{"compound": "Li2ClI", "space_group": "I-42d", "system": "+3% biaxial (001) strain at constant perpendicular cell length", "method": "r²SCAN", "static dielectric constant": 5}
{"compound": "magnesium scandium selenide", "space_group": "I-42m", "system": "at the lattice parameters of MgAl2Se4", "method": "r²SCAN", "static dielectric constant": 8}
{"compound": "tetragonal perovskite SnTiO3", "method": "r²SCAN", "remark": "doubtful: two programs disagree under PBEsol", "static dielectric constant": 57}
{"compound": "Na2RaSiS4", "space_group": "I-42m", "method": "r²SCAN", "static dielectric constant": 9}